Computed values

r²SCAN+rVV10 gives monoclinic Ba2GeIr (space group Cm) a worst-axis ρ0λ of 212 ×10⁻¹⁶ Ω m².
r2SCAN gives monoclinic PdY8Zn2 (space group C2/m) a worst-axis ρ0λ of 67.7 ×10⁻¹⁶ Ω m².
r²SCAN+rVV10 gives monoclinic F5O2Rh (space group C2/m) a worst-axis ρ0λ of 99.3 ×10⁻¹⁶ Ω m² and a degree of transport spin polarisation of 98 %.
r²SCAN+rVV10 predicts that monoclinic AsBa6N (space group C2/m) has a worst-axis ρ0λ of 563 ×10⁻¹⁶ Ω m² and a degree of transport spin polarisation of 97 %.
r2SCAN gives tetragonal BiHf2 (space group I4/mmm) a worst-axis ρ0λ of 23.4 ×10⁻¹⁶ Ω m².
r2SCAN predicts that hexagonal YZr3 (space group P-6m2) has a worst-axis ρ0λ of 31.8 ×10⁻¹⁶ Ω m².
r²SCAN+rVV10 gives monoclinic Ba3NPt (space group P2_1/m) a worst-axis ρ0λ of 907 ×10⁻¹⁶ Ω m².
r²SCAN+rVV10 gives orthorhombic AuLa3O (space group Cmcm) a worst-axis ρ0λ of 49.3 ×10⁻¹⁶ Ω m².
r²SCAN+rVV10 predicts that Ba2Ni2In (space group C2/m) has a worst-axis ρ0λ of 62.4 ×10⁻¹⁶ Ω m².
r²SCAN+rVV10 gives rhombohedral Ba8Pt3S (space group R-3m) a worst-axis ρ0λ of 45.4 ×10⁻¹⁶ Ω m² and a degree of transport spin polarisation of -5 %.
r²SCAN+rVV10 gives orthorhombic Ba3Ir (space group Cmmm) a worst-axis ρ0λ of 75.0 ×10⁻¹⁶ Ω m².
r²SCAN+rVV10 gives monoclinic AgN2Sr8 (space group C2/m) a worst-axis ρ0λ of 108 ×10⁻¹⁶ Ω m².